Calculated properties

## Hf7ZrN8 (P-1), neutral N vacancy (site 1 of 4), 32-atom cell, from the pure elements
r²SCAN+D3(BJ)-ATM results
remark: doubtful: it includes the strain energy of another functional's geometry
energy of formation: 3.42 eV

## Sc6ZnAl5 (Cmmm), neutral Sc vacancy (14-fold site), 36-atom cell, from the pure elements
HSE results
remark: doubtful: it includes the strain energy of another functional's geometry
energy of formation: 1.66 eV

## BFe$_4$Lu (P6/mmm), neutral lutetium-on-iron antisite (12-fold site), 36-atom supercell, elemental reference states
r²SCAN results
energy of formation: 2.67 eV

## IrMoTiZr (F-43m), neutral molybdenum-on-iridium antisite, 32-atom supercell, elemental reference states
r²SCAN+SOC results
energy of formation: 2.50 eV

## Al$_3$N$_2$Y$_9$ (P-3m1), neutral nitrogen interstitial, 28-atom supercell, elemental reference states
r²SCAN results
energy of formation: -4.98 eV

## Hf$_5$Si$_4$ (P-31m), neutral hafnium vacancy defect (8-fold site), Si-rich environment, 54 atoms per supercell
HSE results
remark: doubtful: it includes the strain energy of another functional's geometry
energy of formation: 1.51 eV

## C$_7$GeSi$_6$Sn$_2$ (R3m), neutral germanium-on-carbon antisite (site 7 of 7), 48-atom supercell, elemental reference states
vdW-DF2 results
remark: doubtful: it includes the strain energy of another functional's geometry
energy of formation: 2.81 eV

## KO$_6$RuTe (P312), neutral ruthenium interstitial, 27-atom supercell, elemental reference states
r²SCAN results
remark: not the ground state
energy of formation: -0.53 eV

## MgTiZr$_2$ (P4/mmm), neutral titanium interstitial, 36-atom supercell, elemental reference states
PET-OMat-S (machine-learned potential) results
energy of formation: 2.02 eV

## AlGaZr (Pnma), neutral zirconium interstitial, 24-atom supercell, elemental reference states
MS1 results
remark: doubtful: it includes the strain energy of another functional's geometry
energy of formation: 6.19 eV

## CaHf$_4$S$_8$ (R-3m), neutral sulfur vacancy defect (3-fold site), 26-atom supercell, elemental reference states
r²SCAN+SOC results
remark: doubtful: it includes the strain energy of another functional's geometry
energy of formation: 4.49 eV

## Fe$_3$Ni$_2$Pd$_2$Pt (Cm), neutral nickel vacancy defect, 32-atom supercell, elemental reference states
r²SCAN results
remark: doubtful: it includes the strain energy of another functional's geometry
energy of formation: 1.55 eV

## HfO$_6$Sr$_2$Ti (C2/m), neutral fluorine interstitial defect, 30-atom supercell, elemental reference states
SevenNet-0+D3(BJ) (machine-learned potential) results
energy of formation: -0.05 eV

## As$_2$Ga$_3$Sb (P-4m2), neutral gallium-on-arsenic antisite (site 1 of 3), 24-atom supercell, elemental reference states
LDA results
remark: doubtful: it includes the strain energy of another functional's geometry
energy of formation: 1.52 eV

## CN$_3$Nb$_2$Ta$_6$ (P2/m), neutral tantalum-on-niobium antisite, 24-atom supercell, elemental reference states
r²SCAN results
energy of formation: -0.04 eV

## In$_3$La$_3$Pt$_2$Rh (P31m), neutral indium interstitial, 27-atom supercell, elemental reference states
r²SCAN+rVV10 results
remark: doubtful: a label or description may not fit the structure that was computed
energy of formation: 2.31 eV

## Cu$_2$Ge$_4$La$_3$Pt$_2$ (Immm), neutral lanthanum vacancy defect (14-fold site), 33-atom supercell, elemental reference states
PET-OMat-S (machine-learned potential) results
energy of formation: 3.54 eV

## Y10Sn3Te3 (P-62m), neutral Y vacancy (next to 3 Sn, 3 Te and 2 Y), 32-atom cell, from the pure elements
GGA-PBEsol results
energy of formation: 1.19 eV

## Al$_2$BiO$_6$Ti (R3), neutral oxygen vacancy defect (site 2 of 2), 40-atom supercell, elemental reference states
GGA-PBEsol results
energy of formation: 5.34 eV

## GePt$_4$Si$_3$Ti$_4$ (I-42m), neutral copper interstitial defect, 24-atom supercell, elemental reference states
optB86b-vdW results
remark: doubtful: it includes the strain energy of another functional's geometry
energy of formation: 1.34 eV

## CaFe$_2$PSi (I4mm), neutral silicon vacancy defect, 25-atom supercell, elemental reference states
r²SCAN+rVV10 results
remark: doubtful: the cells may be in different spin or electronic states, so their differences needn't come from the stated change
energy of formation: 1.63 eV

## C$_2$InSeZr$_4$ (P-6m2), neutral indium vacancy defect, 32-atom supercell, elemental reference states
LDA results
remark: doubtful: it includes the strain energy of another functional's geometry
energy of formation: 3.03 eV

## RhZn$_{15}$ (P312), neutral carbon interstitial defect, Rh-rich environment, 48 atoms per supercell
PET-MAD-S 1.6 (machine-learned potential) results
energy of formation: 2.78 eV

## La2Zn2In (P4/mbm), neutral La-on-In antisite, 30-atom cell, from the pure elements
r²SCAN results
energy of formation: 1.59 eV